Simulation summary

ωB97X-D3(BJ) gives the gas-phase reaction GeH4 + (CH3)2NNH2 → GeH3NHN(CH3)2 + H2 a length of the reacting Ge–H bond in the first reactant of 1.53 Å, a Ge–H Mayer bond order in the first reactant (reacting bond) of 0.96, an atomic charge of Ge in the first reactant from Hirshfeld population analysis of 0.24 e, a length of the reacting H–N bond in the second reactant of 1.01 Å and a Mayer bond order in reactant 2 of the H–N bond involved in the reaction of 0.99. B3LYP-D4/C-PCM gives the transition state in the aqueous oxidation of the Ge-H bond of Ge(GeH3)3-H (a cluster model of germanium) by H2O2 with HF (3 further explicit waters, etchant at 1 mol/L, its parts already together, one-step oxidation; at this point: Ge-O forms, H-O forms, Ge-H breaks, O-O breaks and H transfer) a Ge–H distance to the leaving group of 1.642 Å, an imaginary-mode frequency νi (magnitude) of 934 cm⁻¹, a forming Ge–O bond distance of 2.992 Å and a ∠(forming bond, bond to LG) of 10 degrees.